Cd4Zn2SeS3Te2 (space group C2), -1.5% biaxial strain in the (001) plane by r2SCAN meta-GGA => calculated smallest direct gap 1.102 eV
BaSiF6 (space group R-3m), +1% uniaxial strain along [0001] by r2SCAN meta-GGA => calculated smallest direct gap 8.731 eV